## ordered Ta₇Mo₀.₅W₀.₅ (space group Cmmm)
EAM (force field) results
bulk modulus: 201 GPa

## Cu₃AgO₄ (space group Fmmm)
r²SCAN results
bulk modulus: 150 GPa

## Co₆Al₅Ge (space group Cmmm)
PBEsol results
bulk modulus: 194 GPa

## Ir₃RhCo₄Al₈ (space group P4/mmm)
MACE-MPA-0 (machine-learned potential) results
bulk modulus: 211 GPa